Calculated properties

Crystal  Space group  Functional  Lowest optical phonon at the zone centre (negative if imaginary) [cm⁻¹]
ScSBr  C2/m  MACE-MPA-0+D3(BJ) (machine-learned potential)  44.84